{"formula": "Pb2Ge3C", "sg": "Cm, monoclinic", "case": "at 2 GPa", "xc": "rMS-RPBEl", "density of states N(E) averaged over approximately EF ± 0.2 eV [states/eV per atom]": 0.129}
{"formula": "ZrSnS2Se2", "sg": "Cm, monoclinic", "xc": "HISS", "calculated energy band gap [eV]": 0.78}
{"formula": "GaAl3As4", "sg": "P3m1, trigonal", "xc": "r²SCAN", "lattice constant a [Å]": 4.003, "c-axis lattice parameter [Å]": 13.18, "calculated density [g/cm³]": 4.089, "nearest-neighbor distance averaged over all atoms [Å]": 2.455}
{"formula": "Ti5Si", "sg": "Cmmm, orthorhombic", "xc": "r²SCAN", "formation enthalpy [eV/atom]": -0.29}
{"formula": "chalcopyrite MgSnAs2", "case": "fixed CdSnAs2 cell", "xc": "vdW-DF2", "calculated energy band gap [eV]": 0.00}
{"formula": "CdGa2HfO6", "sg": "P-3m1", "xc": "rVV10", "C33 [GPa]": 245.7, "C44 [GPa]": 62.36, "Poisson's ratio from the Hill-averaged bulk and shear moduli": 0.352}
{"formula": "Cd2Si2P3As", "sg": "C2, monoclinic", "xc": "GW (G₀W₀@HSE06)", "calculated energy band gap [eV]": 1.99}
{"formula": "Cs4Br2IClF4", "sg": "Amm2, orthorhombic", "xc": "HSE06", "avg. NN distance (I) [Å]": 2.369}
{"formula": "Ti2CuAg3", "sg": "P-6m2, hexagonal", "case": "-1.5% isotropic strain within the (11-20) plane", "xc": "SevenNet-l3i5 (machine-learned potential)", "mean atomic volume [A^3/atom]": 16.1}
{"formula": "Eu4SeTe3", "sg": "R-3m, rhombohedral", "xc": "SevenNet-0 (machine-learned potential)", "remark": "without LO-TO splitting", "ω_max(Γ) [cm⁻¹]": 117}
{"formula": "RuTiAl", "sg": "I4mm, tetragonal", "xc": "GGA-PBEsol", "remark": "doubtful: it relaxed to a cell whose proportions differ from the given one's by over 8%", "magnetization M [μB per atom]": 0.21}
{"formula": "Hf2C", "sg": "P-31m", "xc": "HSE06", "mean atomic volume [A^3/atom]": 16.2}
{"formula": "ReRh2", "sg": "Cmcm, orthorhombic", "case": "-1% isotropic strain within the (010) plane", "xc": "GGA-PBEsol", "mean atomic volume [A^3/atom]": 13.5}
{"formula": "Ru4NiPd3Si4", "sg": "I-42m, tetragonal", "xc": "GGA-PBEsol", "remark": "without LO-TO splitting", "ω_max(Γ) [cm⁻¹]": 456}
{"formula": "Sr2ScNbO6", "sg": "R-3, rhombohedral", "xc": "GGA-PBEsol", "mean atomic volume [A^3/atom]": 12.9}
{"formula": "Ca2HgF6", "sg": "Immm, orthorhombic", "case": "+1.2% isotropic strain within the (001) plane", "xc": "LDA", "mean atomic volume [A^3/atom]": 13.1}
{"formula": "ZrRhBi", "sg": "F-43m", "case": "+1% biaxial strain in the (001) plane", "xc": "GGA-PBEsol", "mean atomic volume [A^3/atom]": 21.7}
{"formula": "AgCu5", "sg": "Pmmm", "xc": "optB88-vdW", "density of states N(E) averaged over approximately EF ± 0.2 eV [states/eV per atom]": 0.282}
{"formula": "NbV3Ni4", "sg": "I4mm, tetragonal", "xc": "GGA-PBEsol", "longitudinal wave velocity of the polycrystalline aggregate [km/s]": 5.982, "polycrystalline shear wave velocity [km/s]": 2.580, "elastic Debye temperature θD [K]": 376.1}
{"formula": "Ta2WRu", "sg": "Fm-3m, cubic", "xc": "mBEEF", "formation enthalpy [eV/atom]": -0.32}
{"formula": "ZrWCoSi2", "sg": "I-4m2, tetragonal", "case": "+3% isotropic strain within the (110) plane", "xc": "r²SCAN", "lowest q = 0 optical phonon frequency ν_opt (minus sign if imaginary) [cm⁻¹]": 111.1}
{"formula": "GaAl4P2As3", "sg": "I-4m2, tetragonal", "xc": "rev-vdW-DF2", "remark": "doubtful", "electron effective mass [m0]": 0.34}
{"formula": "Ta4Zr", "sg": "P-1, triclinic", "xc": "r²SCAN", "mean atomic volume [A^3/atom]": 19.0}
{"formula": "LiNbRhGa", "sg": "F-43m, cubic", "xc": "RPA@r²SCAN", "formation enthalpy [eV/atom]": -0.55}